We ran PET-OMAD, anharmonic (SCPH), on a structure that the potential relaxed and DFT didn't on Sc2Se2S in C2/m, No. 12 (temperature: 300) and found that its anharmonicity measure σ^A at 300 K without zero-point motion (SCPH, machine-learned potential) is 0.26. When Ca3SbN in Pm-3m (temperature: 300) is calculated with PET-OMAD, anharmonic (SCPH), on a structure that the potential relaxed and DFT didn't, the anharmonicity measure σ^A at 300 K without zero-point motion (SCPH, machine-learned potential) is 0.19.